First-principles data

DD-PBE0 on HSE06 geometries gives Ag_Ga in InGaZnO4 (indium gallium zinc oxide) (P2/m) (Ga and Zn ordered in rows, charge +1, spin 1/2, about Cs symmetry, nucleus: In with 6 O at 2.13 to 2.23 Å, 4.86 Å from the atom with the most spin, mean of 2 alike) (remark: the isotropic part lacks core polarization) an isotropic part of the ¹¹⁵In hyperfine interaction of -3.50 MHz and a ¹¹⁵In anisotropic HF coupling A_aniso (A∥ = A_iso + 2A_aniso) of 0.29 MHz.

DD-PBE0 on HSE06 geometries predicts that the (Zn_In + H_i) complex in c-In2O3 (charge +1, spin 1/2, on the In site with 6 O at a mean 2.19 Å, about C1 symmetry, nucleus: In with 6 O at 2.12 to 2.27 Å, 2.27 Å from the atom with the most spin) (remark: the isotropic part lacks core polarization) has an isotropic part of the ¹¹⁵In hyperfine interaction of -50.2 MHz and a ¹¹⁵In anisotropic HF coupling A_aniso (A∥ = A_iso + 2A_aniso) of -2.11 MHz.